Computed values

| Compound | Space group | Case | Theory | Remark | Result |
|---|---|---|---|---|---|
| Ti3Mo5 | Im-3m | - | HSE06 | - | calculated band gap Eg 0.0 eV |
| monoclinic C6H8N2 | P2_1/c | 6 GPa | PET-MAD-S 1.6+D3(BJ) (machine-learned potential) | without LO-TO splitting | top zone-centre optical mode 3190 1/cm |
| tetragonal SnPd2U2 | P4/mbm | - | HSE12 | - | net magnetic moment μ 0.9 Bohr magnetons per atom |
| Mn3P | Cmcm | - | PBEsol+DMFT | - | highest long-lived on-site d-electron moment in the paramagnetic (PM) phase 1.790 μ_B; largest instantaneous d-shell magnetic moment 2.567 μ_B; QP mass enhancement 3.987 |
| tetragonal ZnRu3Ta8 | P4/mmm | - | r2SCAN-L | - | electronic DOS in a window of about ±0.4 eV centered on the Fermi energy 0.753 states/eV per atom |
| orthorhombic VNiO4 | Imma | -2.4% biaxial strain parallel to (001) | PBEsol | doubtful | total energy per atom referenced to zero strain 19.29 meV atom⁻¹; average in-plane stress (σxx + σyy)/2 (tensile > 0) -14.30 GPa |
| Nb2AlN | P63/mmc | - | PBEsol | - | ΔHf -0.8 eV per atom |
| Ba3La6CoCu2 | P-31m | - | mBEEF | - | electronic DOS in a window of about ±0.4 eV centered on the Fermi energy 1.571 states/eV per atom |
| hexagonal CrMnP2 | P6_3/mmc | - | PBEsol | - | ρ 5.891 g cm⁻³; average nearest-neighbor distance ⟨dNN⟩ 2.286 angstrom; cell parameter a 3.104 angstrom; lattice constant c 11.41 angstrom; average distance from the Cr site to its 6 nearest neighbors 2.300 angstrom |
| C10H8N2 | P21/c | - | r2SCAN+rVV10+SOC | - | effective mass of electrons 4.06 m_0 |
| Ni3Si | Fm-3m | on the lattice of Mn3Si | LDA | - | electronic DOS in a window of about ±0.2 eV centered on the Fermi energy 0.642 states/eV per atom; Fermi-surface average of vF 4.663 10⁵ m/s; highest spin moment of any atom 0.000 μ_B |
| tetragonal CuPt5Si | P4/mmm | constrained to the Pt5AgSi lattice | SG4 | - | electronic DOS in a window of about ±0.2 eV centered on the Fermi energy 0.829 states/eV per atom; Voigt–Reuss–Hill shear modulus 70.09 GPa; Young's modulus E in the Hill approximation 188.1 GPa; c11 273.9 GPa; c12 177.5 GPa; c13 157.4 GPa |